DFT results

Be2Ru (P63/mmc) was studied in HISS, where its density of states within about 0.4 eV of the Fermi level equals 0.415 states/eV per atom.

Within optB88-vdW, a neutral Pd vacancy in CaPd2Sn (Pmmn, orthorhombic) (32-atom supercell) is found to have a density of states within about 0.4 eV of the Fermi level of 0.437 states/eV per atom.

Ta substituting for Nb (11-fold site) in Nb5Si3 (Fmmm) (1 in 20) was studied in r2SCAN+SOC, where its density of states within about 0.4 eV of the Fermi level equals 0.389 states/eV per atom.

A substitutional Fe impurity at the Cu site in PdCu2In (P4/mmm, tetragonal) (site fraction 1/16) was studied in GAM, where its density of states within about 0.4 eV of the Fermi level equals 0.427 states/eV per atom, its spin polarisation near the Fermi level equals -14.09 %, its net spin moment of the cell equals 2.581 μB and its largest spin moment on one atom equals 3.050 μB.

A neutral Al-on-Cu antisite in Rh3CuAl4 (Pmmm) (32-atom cell) was studied in r2SCAN+SOC, where its density of states within about 0.4 eV of the Fermi level equals 0.299 states/eV per atom.

A neutral Ta-on-Sn antisite defect (site 2 of 2) in Ta2Sn2S7Se (P3m1, trigonal) (48-atom supercell) was studied in rVV10, where its density of states within about 0.4 eV of the Fermi level equals 0.387 states/eV per atom.

Within r2SCAN, a neutral Ga-on-Au antisite defect in LaAu4Ga3 (P4/mmm, tetragonal) (32-atom supercell) is found to have a density of states within about 0.4 eV of the Fermi level of 0.407 states/eV per atom.

CrAl2 (I4_1/amd, tetragonal) was studied in HSE06, where its density of states within about 0.4 eV of the Fermi level equals 0.360 states/eV per atom, its spin polarisation near the Fermi level equals -23.32 % and its largest spin moment on one atom equals 3.455 μB.

Pd substituting for Ti in TiAl2 (I41/amd) (1 in 8) was studied in AM05, where its density of states within about 0.4 eV of the Fermi level equals 0.480 states/eV per atom.

Within PBEsol, ZrNb3C4 (R-3m, rhombohedral) is found to have a density of states within about 0.4 eV of the Fermi level of 0.334 states/eV per atom.

A neutral B vacancy in LaRh2PtB (P4/mmm, tetragonal) (30-atom supercell) was studied in r2SCAN, where its density of states within about 0.4 eV of the Fermi level equals 0.512 states/eV per atom.

Within r2SCAN+SOC, a substitutional Au impurity at the Zn site (site 1 of 2) in SrAg6Zn6 (C2/m, monoclinic) (site fraction 1/12) is found to have a density of states within about 0.4 eV of the Fermi level of 0.322 states/eV per atom.

Within PBEsol, a neutral Ir vacancy (site 1 of 2) in TaWIr6 (P-6m2, hexagonal) (24-atom supercell) is found to have a density of states within about 0.4 eV of the Fermi level of 0.484 states/eV per atom.

CuGaTe2 (P3m1, trigonal) was studied in OFR2, where its density of states within about 0.4 eV of the Fermi level equals 0.253 states/eV per atom.

Pd13Ag3 (Amm2, orthorhombic) was studied in PBEsol, where its density of states within about 0.4 eV of the Fermi level equals 1.397 states/eV per atom.

Within mBEEF, Ta3NbS8 (R-3m, rhombohedral) is found to have a density of states within about 0.4 eV of the Fermi level of 0.471 states/eV per atom.

Within r2SCAN+SOC, a substitutional Ta impurity at the Ti site in TiNi2ZnAl4 (I4/mmm, tetragonal) (site fraction 1/4) is found to have a density of states within about 0.4 eV of the Fermi level of 0.368 states/eV per atom.

Within r2SCAN, a substitutional Zn impurity at the Al site (14-fold site) in IrCuAl2 (Cmme, orthorhombic) (site fraction 1/24) is found to have a density of states within about 0.4 eV of the Fermi level of 0.055 states/eV per atom.

A neutral In vacancy (site 2 of 3) in Ca2RhIn8 (P4/mmm, tetragonal) (33-atom supercell) was studied in N12, where its density of states within about 0.4 eV of the Fermi level equals 0.446 states/eV per atom.

NiAl7 (Fm-3m, cubic) was studied in rVV10, where its density of states within about 0.4 eV of the Fermi level equals 0.442 states/eV per atom.

Within HSE06, a substitutional S impurity at the O site (next to 2 Ir and 1 Ni) in IrNiO4 (I4_1md, tetragonal) (site fraction 1/16) is found to have a density of states within about 0.4 eV of the Fermi level of 0.146 states/eV per atom, a spin polarisation near the Fermi level of 48.72 %, a net spin moment of the cell of 4.001 μB and a largest spin moment on one atom of 1.662 μB.

Within r2SCAN+SOC, a neutral Au-on-Cu antisite defect in Au4Cu (I4/mmm, tetragonal) (25-atom supercell) (remark: doubtful) is found to have a density of states within about 0.4 eV of the Fermi level of 0.259 states/eV per atom.

A substitutional Bi impurity at the Hf site (site 2 of 4) in Hf4Ti3C2N5 (R3m, rhombohedral) (8.33% Bi substitution) was studied in HSE06, where its density of states within about 0.4 eV of the Fermi level equals 0.218 states/eV per atom.

A substitutional Li impurity at the Al site (next to 6 Al and 8 Ru) in Ru2Al3 (I4/mmm, tetragonal) (site fraction 1/15) was studied in PBEsol, where its density of states within about 0.4 eV of the Fermi level equals 0.474 states/eV per atom.

A substitutional C impurity at the N site (next to 1 B) in La2YNi2B2N3 (I4/mmm, tetragonal) (site fraction 1/15) was studied in HSE06, where its density of states within about 0.4 eV of the Fermi level equals 0.264 states/eV per atom.

P substituting for Se in La4Te2SeS (P2/m) (1 in 4) was studied in HSE06 (remark: doubtful: the average over energy may be far from the value at the Fermi level itself, and can even change the other way), where its density of states within about 0.4 eV of the Fermi level equals 0.335 states/eV per atom.

Within r2SCAN, a neutral N interstitial defect in BaPtPd2 (C2/m, monoclinic) (36-atom supercell) is found to have a density of states within about 0.4 eV of the Fermi level of 0.570 states/eV per atom.

Y4C5 (Pbam, orthorhombic) was studied in r2SCAN+SOC, where its density of states within about 0.4 eV of the Fermi level equals 0.347 states/eV per atom.

Ni substituting for Ti in L12 TiAl3 (Pm-3m) (25% Ni) was studied in PBEsol, where its density of states within about 0.4 eV of the Fermi level equals 0.447 states/eV per atom.

A neutral Ni vacancy (13-fold site) in Ni6BSi2 (P31m, trigonal) (27-atom supercell) was studied in LDA, where its density of states within about 0.4 eV of the Fermi level equals 0.479 states/eV per atom.

Hf2MoPtSi2 (Pmc21) was studied in HSE06, where its density of states within about 0.4 eV of the Fermi level equals 0.493 states/eV per atom.

Within r2SCAN+D3(BJ)-ATM+SOC, Pd2Ag7 (P-31m, trigonal) (remark: doubtful) is found to have a density of states within about 0.4 eV of the Fermi level of 0.340 states/eV per atom.